Simulation summary

1. HfPt6Sn (P4/mmm): DFT-r2SCAN mean Bader charge on hafnium atoms 2.02 e, mean Bader charge on platinum atoms -0.53 e, mean Bader charge on tin atoms 1.19 e
2. La4O4Se4Ti (C2/m): DFT-r2SCAN mean Bader charge on lanthanum atoms 2.03 e, mean Bader charge on titanium atoms 1.99 e, mean Bader charge on oxygen atoms -1.32 e, mean Bader charge on selenium atoms -1.20 e
3. SrLa4ON4 (I4/m): DFT-r2SCAN mean Bader charge on strontium atoms 1.47 e, mean Bader charge on lanthanum atoms 1.83 e, mean Bader charge on oxygen atoms -1.47 e, mean Bader charge on nitrogen atoms -1.83 e
4. InVF6 (Fm-3m): r²SCAN+U mean Bader charge on indium atoms 2.28 e, mean Bader charge on vanadium atoms 2.18 e, mean Bader charge on fluorine atoms -0.74 e
5. Ga2InSn2 (I4/mmm): DFT-r2SCAN mean Bader charge on indium atoms 0.36 e, mean Bader charge on gallium atoms -0.14 e, mean Bader charge on tin atoms -0.04 e
6. BaF10Se2 (C2/c): r²SCAN+rVV10 mean Bader charge on barium atoms 1.79 e, mean Bader charge on selenium atoms 2.45 e, mean Bader charge on fluorine atoms -0.67 e
7. CuSrZn (C2/m): DFT-r2SCAN mean Bader charge on strontium atoms 1.28 e, mean Bader charge on copper atoms -0.77 e, mean Bader charge on zinc atoms -0.51 e
8. Cu2Ti2Zn2Zr (C2/m): DFT-r2SCAN mean Bader charge on zirconium atoms 1.08 e, mean Bader charge on titanium atoms 1.08 e, mean Bader charge on copper atoms -0.87 e, mean Bader charge on zinc atoms -0.75 e
9. AlPdSc2 (P4/mmm): DFT-r2SCAN mean Bader charge on scandium atoms 1.48 e, mean Bader charge on palladium atoms -1.83 e, mean Bader charge on aluminum atoms -1.13 e
10. HfTiN2 (I41/amd): DFT-r2SCAN mean Bader charge on hafnium atoms 2.15 e, mean Bader charge on titanium atoms 1.74 e, mean Bader charge on nitrogen atoms -1.94 e
11. CFe2SiY (Cmcm): DFT-r2SCAN mean Bader charge on yttrium atoms 1.81 e, mean Bader charge on iron atoms 0.15 e, mean Bader charge on silicon atoms -0.59 e, mean Bader charge on carbon atoms -1.51 e
12. CuAu2GeTe4 (I-4): r²SCAN+rVV10 mean Bader charge on copper atoms 0.19 e, mean Bader charge on gold atoms -0.27 e, mean Bader charge on germanium atoms 0.39 e, mean Bader charge on tellurium atoms -0.01 e
13. Au14InPd (Amm2): DFT-r2SCAN mean Bader charge on palladium atoms -0.05 e, mean Bader charge on gold atoms -0.06 e, mean Bader charge on indium atoms 0.94 e
14. Au4Ba3Ca2Mg2 (P-3m1): DFT-r2SCAN mean Bader charge on barium atoms 1.20 e, mean Bader charge on calcium atoms 1.27 e, mean Bader charge on magnesium atoms 1.03 e, mean Bader charge on gold atoms -2.05 e
15. YZn4Zr (Pmmm): DFT-r2SCAN mean Bader charge on yttrium atoms 1.60 e, mean Bader charge on zirconium atoms 1.38 e, mean Bader charge on zinc atoms -0.74 e
16. Mg2Pd4ScY (R-3m): DFT-r2SCAN mean Bader charge on yttrium atoms 1.70 e, mean Bader charge on scandium atoms 1.63 e, mean Bader charge on magnesium atoms 1.55 e, mean Bader charge on palladium atoms -1.61 e